the aqueous reaction Si(CH3)4 + H2O → CH4 + Si(OH)(CH3)3, undissociated molecules at 1 mol/L in pure water, no explicit solvent; ωB97M-V/C-PCM//B3LYP-D4 (remark: checked against only a few measurements); reaction Gibbs energy ΔrG at 25 °C: -106.6 kJ/mol
NH3 on clean α-Al2O3(0001), adsorbed as the whole molecule, 0.73 per square nanometre; r2SCAN+rVV10; energy of adsorption, negative when adsorption is favorable: -1.83 eV
electron-impact ion-pair formation from gas-phase InF(NH2)2 yielding InF(NH2)⁺ and NH2⁻; CCSD(T)//ωB97X-D3(BJ) (remark: not checked against measurements); thermodynamic threshold (T = 0 K): 10.07 eV
Si-decorated Σ9 (221)[1-10] symmetric tilt grain boundary in fcc Rh, sitting substitutionally on Rh positions, solute excess counted as 2.31 solute atoms per nm²; r²SCAN; shortest Si–Rh interatomic distance: 2.34 angstrom; net Bader charge of the Si solute atom: 0.93 e; Δδn (normal expansion, relative to clean GB): -0.10 angstrom
CHCHCCHCH(a) → CHCHC(a) + C2H2(a), θ-CuAl2(001), Al termination; harmonic transition-state theory on optB88-vdW//rev-vdW-DF2 (remark: the same calculation in rev-vdW-DF2 missed its lab check on barriers; a much lower path may exist); log10 kf(200 °C) in s⁻¹: -1.9; log10 kf(300 °C) in s⁻¹: 0.7; log10 kf(400 °C) in s⁻¹: 2.5; log10(k_rev/s⁻¹) at 300 °C, per site at unit coverages: 4.6
oxygen vacancy (V_O) close to the interface between amorphous Al2O3 and amorphous InGaZn4O7, a-Al2O3 side, 4.1 Å from interface 1, site with 3 Al nearest neighbors, Fermi level at the valence band maximum of a-InGaZn4O7, O2 molecule reference; r²SCAN (remark: one site in one model; not checked against measurements); E^f (q = +1): 3.87 eV
a-Si3N4 with an areal density of 4.3 per nm² for NH2 and 4.3 per nm² for NH, reaction N-H* + WF6 → N-WF5* + HF at a full inhibitor layer of acetylacetone (enol) (bound by Hacac + NH2* → C5H7O2* + NH3; 3.4 per nm²), less one molecule per cell,, cell footprint 1.16 nm²; rev-vdW-DF2//r2SCAN+rVV10 (remark: not checked against measurements; from a constrained structure, not a true saddle; its edge-sharing tetrahedra may be unusually reactive; one patch of a glass that a learned potential made; the slab has a lower form); saddle-point energy relative to the isolated reactants: 1.24 eV; activation energy from the adsorbed state: 1.61 eV; transition-state destabilization by the inhibitor (positive if raised), inhibited minus uninhibited surface at their respective best sites: 1.56 eV
Hf-doped wurtzite AlN with Hf on 6.25% of cation sites and charge-compensating vacancies on 2.08% of cation sites, (0001) film, equibiaxial strain -1%, one SQS realization, cell contents Al44Hf3N48; r2SCAN+rVV10 (remark: not checked against measurements); c-axis longitudinal acoustic velocity with piezoelectric stiffening: 9.84 km/s